ordered Ba3Sb0.5P1.5 (I-42d) was studied in r2SCAN meta-GGA, where its ε_∞ (r2SCAN) equals 10.01.
zinc-blende ZnSe (F-43m) was studied in r2SCAN meta-GGA, where its ε_∞ (r2SCAN) equals 6.40. In experiments on ZnSe (F-43m), the electronic permittivity is 6.1 (300 K).
Within r2SCAN meta-GGA, SrSc2Te4 (Pnma) is found to have an ε_∞ (r2SCAN) of 9.50.
Within r2SCAN meta-GGA, thortveitite (O7Sc2Si2) is found to have an ε_∞ (r2SCAN) of 3.33.
BiO3Sc (C2/c) was studied in r2SCAN meta-GGA, where its ε_∞ (r2SCAN) equals 5.27.
CaHI (P4/nmm) was studied in r2SCAN meta-GGA, where its ε_∞ (r2SCAN) equals 4.19.
Ge2O7Y2 (P21/c) was studied in r2SCAN meta-GGA, where its ε_∞ (r2SCAN) equals 3.32.
Within r2SCAN meta-GGA, BC4CuN4 (P-43m) is found to have an ε_∞ (r2SCAN) of 3.12.